Calculated properties

Experiment gives Sb2Te3 (rhombohedral, R-3m) a density of 6.5 g/cm³. Within PBE+D3(BJ), orthorhombic antimony telluride (space group Pnma, orthorhombic) is found to have a lattice constant a of 12.46 Å, a lattice constant b of 4.217 Å, a lattice constant c of 12.02 Å, a density of 6.592 g/cm³, a mean distance to the nearest neighbour of 2.913 Å and a mean spacing of the layers of 6.228 Å.
Within DFT (PBE), BeZnO2 (space group Pmn21) (under -2% of biaxial strain in the (001) plane (on the ordered crystal's own axes)) is found to have a lattice constant a of 2.878 Å, a lattice constant b of 5.294 Å and a lattice constant c of 4.803 Å.
Measurements on ZnSnSb2 (I-42d) find a = 6.273, c = 12.546 Å (chalcopyrite, 298 K). Within DFT (r2SCAN), ZnSnSb2 (space group I-42d) is found to have a lattice constant a of 6.313 Å and a lattice constant c of 12.67 Å.
Within DFT (PBE), Cr substituting for Fe in Fe2CoZn (space group P4/mmm) (25% Cr) is found to have a lattice constant a of 3.599 Å, a lattice constant c of 3.682 Å and a mean distance from the doped site to its 12 nearest neighbours of 2.564 Å.
A Cl<sub>Se</sub> center (site 4 of 5) in trigonal W<sub>2</sub>Mo<sub>2</sub>Se<sub>5</sub>Te<sub>3</sub> (space group P3m1, trigonal) (1 in 15) was studied in rev-vdW-DF2, where its lattice constant a equals 3.385 Å, its lattice constant c equals 26.84 Å, its mean distance from the doped site to its 3 nearest neighbours equals 2.556 Å and its change in volume per atom equals -0.337 %.
Within DFT (PBE), Cd substituting for Ga in InGaO3 (space group R-3) (1 in 8) is found to have a lattice constant a of 5.355 Å, a lattice constant c of 14.36 Å, a mean distance from the doped site to its 6 nearest neighbours of 2.252 Å and a change in volume per atom of 2.221 %.
Within DFT (PBEsol), a Mg<sub>Cu</sub> center in tetragonal cuprous oxide (space group P4<sub>2</sub>/nnm, tetragonal) (under -1.5% of biaxial strain in the (001) plane, 1 in 16) is found to have a lattice constant a of 4.169 Å, a lattice constant c of 4.405 Å, a mean distance from the doped site to its 2 nearest neighbours of 1.915 Å and a change in volume per atom of 2.057 %.
Within DFT (PBEsol), tetragonal GeSiO<sub>4</sub> (space group I-4, tetragonal) (under -2% of biaxial strain in the (001) plane) is found to have a lattice constant a of 4.874 Å and a lattice constant c of 7.565 Å.
Within DFT (PBE), cubic Ga<sub>4</sub>P<sub>3</sub>N (space group P-43m, cubic) is found to have a lattice constant a of 5.270 Å.
An In<sub>Cd</sub> center in rhombohedral CdSnSb<sub>2</sub> (space group R3m, rhombohedral) (1 in 7) was studied in DFT (PBEsol), where its lattice constant a equals 4.639 Å, its lattice constant c equals 22.26 Å, its mean distance from the doped site to its 4 nearest neighbours equals 2.809 Å and its change in volume per atom equals 0.554 %.
Within DFT (PBEsol), hexagonal BaTl<sub>2</sub> (space group P6<sub>3</sub>/mmc, hexagonal) is found to have a lattice constant a of 5.237 Å, a lattice constant c of 8.319 Å, a density of 9.177 g/cm³, a mean distance to the nearest neighbour of 3.234 Å and a shortest distance between two atoms of 3.114 Å.
In substituting for Ga in GaS (space group R-3m) (1 in 14) was studied in PBE+D3(BJ), where its lattice constant a equals 3.635 Å, its lattice constant c equals 23.20 Å, its mean distance from the doped site to its 4 nearest neighbours equals 2.532 Å and its change in volume per atom equals 1.376 %.
monoclinic In<sub>2</sub>Ga<sub>3</sub>AlP<sub>6</sub> (space group Cm, monoclinic) was studied in DFT (PBE), where its lattice constant a equals 13.28 Å, its lattice constant b equals 3.998 Å, its lattice constant c equals 11.31 Å and its β of the conventional cell equals 115.3 °.
Within DFT (PBE), orthorhombic IrPtSi<sub>2</sub> (space group Pmc2<sub>1</sub>, orthorhombic) is found to have a lattice constant a of 3.573 Å, a lattice constant b of 6.083 Å, a lattice constant c of 5.490 Å, a density of 12.34 g/cm³, a mean distance to the nearest neighbour of 2.422 Å and a shortest distance between two atoms of 2.410 Å.
Within DFT (PBEsol), a C<sub>N</sub> center (next to 3 Al and 1 Ga) in trigonal GaAlN<sub>2</sub> (space group P3m1, trigonal) (1 in 18) is found to have a lattice constant a of 3.152 Å, a lattice constant c of 5.122 Å, a mean distance from the doped site to its 4 nearest neighbours of 1.959 Å and a change in volume per atom of 0.911 %.
Mg substituting for Ga in zinc-blende GaP (space group F-43m) (1 in 16) was studied in DFT (PBE), where its lattice constant a equals 5.522 Å, its mean distance from the doped site to its 4 nearest neighbours equals 2.488 Å and its change in volume per atom equals 0.994 %.
Within DFT (PBEsol), rhombohedral Zr<sub>4</sub>WC<sub>5</sub> (space group R-3m, rhombohedral) is found to have a lattice constant a of 3.247 Å and a lattice constant c of 39.83 Å.
Within r²SCAN+D3(BJ), P substituting for S in NbMoSSe3 (space group P3m1) (1 in 4) is found to have a lattice constant a of 3.364 Å, a lattice constant c of 12.65 Å, a mean distance from the doped site to its 3 nearest neighbours of 2.431 Å and a change in volume per atom of 0.425 %.
Measurements on BNbO4 (I41/amd) find a = 6.214, c = 5.476 Å (zircon type) and a density of 5.27 g/cm³ (zircon type, X-ray density). Within DFT (PBE), schiavinatoite (BNbO<sub>4</sub>) is found to have a lattice constant a of 6.283 Å, a lattice constant c of 5.510 Å, a density of 5.121 g/cm³, a mean distance to the nearest neighbour of 1.576 Å and a mean distance from Nb to its 8 nearest neighbours of 2.086 Å.
A Si<sub>Ga</sub> center (site 1 of 4) in trigonal Ga<sub>4</sub>TeSe<sub>2</sub>S (space group P3m1, trigonal) (1 in 16) was studied in PBE+D3(BJ), where its lattice constant a equals 3.821 Å, its lattice constant c equals 15.87 Å, its mean distance from the doped site to its 4 nearest neighbours equals 2.538 Å and its change in volume per atom equals -0.454 %.
A Ge<sub>As</sub> center in cubic silver arsenate (space group P-43n, cubic) (1 in 4) was studied in DFT (PBE), where its lattice constant a equals 6.202 Å, its mean distance from the doped site to its 4 nearest neighbours equals 1.794 Å and its change in volume per atom equals -1.405 %.
A Ni<sub>Co</sub> center (site 8 of 8) in trigonal Co<sub>4</sub>Cu<sub>3</sub> (space group P3m1, trigonal) (12.5% Ni) was studied in DFT (PBEsol), where its lattice constant a equals 2.471 Å, its lattice constant c equals 28.56 Å, its mean distance from the doped site to its 12 nearest neighbours equals 2.473 Å and its change in volume per atom equals 0.048 %.
Within DFT (PBE), tetragonal TiTaRu<sub>4</sub>Al<sub>2</sub> (space group P4/mmm, tetragonal) is found to have a lattice constant a of 4.340 Å, a lattice constant c of 6.132 Å, a density of 9.876 g/cm³, a mean distance to the nearest neighbour of 2.653 Å and a mean distance from Ta to its 8 nearest neighbours of 2.665 Å.
A P<sub>C</sub> center (site 2 of 6) in trigonal TiSiC<sub>2</sub> (space group P3m1, trigonal) (1 in 18) was studied in DFT (PBEsol), where its lattice constant a equals 3.216 Å, its lattice constant c equals 16.07 Å, its mean distance from the doped site to its 4 nearest neighbours equals 2.272 Å and its change in volume per atom equals 3.264 %.